{"formula": "methyl-functionalized amorphous SiO2 (model of SiOCH) with 2.8 Si-CH3/nm² and 1.4 OH/nm²", "case": "reaction O-H* + SiPh(OMe)3 → O-SiPh(OMe)2* + MeOH (SiPh(OMe)3 = trimethoxy(phenyl)silane), 10 Pa gas pressure, 1.45 nm² cell", "xc": "transition-state theory on optB88-vdW//r2SCAN+rVV10", "remark": "r2SCAN+rVV10 missed its lab check on sticking probabilities; one patch of a glass that a learned potential made; the slab may have a lower form", "Arrhenius activation energy Ea with the adsorbed state as initial state, T = 250 °C [eV]": 1.31, "log10(k/s⁻¹) from the adsorbed state at 250 °C": -1.3, "log10 of the rate constant of the reverse reaction in s⁻¹ at 250 °C": -1.0, "log10 of the reaction probability per impingement at T = 250 °C": -8.3}